DFT results

Within PBE+D3(BJ), a sheet of Sn<sub>2</sub>GeTe<sub>2</sub>Se<sub>4</sub> is found to have a density of states within about 0.4 eV of the Fermi level of 0.325 states/eV per atom.
Within optB88-vdW, a neutral Ta-site vacancy (VTa) in α-Ta<sub>2</sub>C (supercell size: 27 atoms) is found to have a density of states within about 0.4 eV of the Fermi level of 0.421 states/eV per atom.